Computed values

Ag₂CuAl₂ (C2/m), (001)-oriented surface, 9.3 Å film
functional: PBE
workfunction: 4.17 eV

Ta₂AsP (Imm2), (010)-oriented surface, 5.1 Å film
functional: PBEsol
workfunction: 4.58 eV